DFT results

At the DFT-PBEsol level, Mg₃CdTe₄ (space group P4̄3m) (pressure: 4 GPa) (remark: without LO-TO splitting) shows a top optical phonon of 298 cm⁻¹.
At the PBEsol+DMFT level, B11 TiAg (space group P4/nmm) (uniaxial strain ∥ [110]: +2.4%, transverse dimensions constant) shows a largest lasting moment of a d shell in the paramagnet of 0.017 μB, a largest instantaneous moment of a d shell of 1.675 μB and a mass enhancement of the quasiparticles of 1.132.
At the rVV10 level, PtSeSO₈ (space group Cm) (+1.6% (010) biaxial strain, out-of-plane dimension fixed) shows a calculated band gap of 1.6 eV.
At the DFT-HSE06 level, SrThBr₆ (space group R3̄) (lattice fixed to that of SrThCl₆) shows a lowest optical phonon at the zone centre (negative if imaginary) of 34.37 cm⁻¹.